DFT results

rev-vdW-DF2//r2SCAN+rVV10 predicts that the reaction Si(SiH3)4(g) + H* → Si(SiH3)3* + SiH4(g) (exchange with a surface group; the two bonds swap partners) at a surface Si atom on hydrogen-terminated Si(110) surface (1.25 nm² cell) (remark: not checked against measurements) has a reactant Ead (negative for exothermic adsorption) of -0.41 eV and an E_rxn (non-interacting reactants to non-interacting products) of -0.38 eV.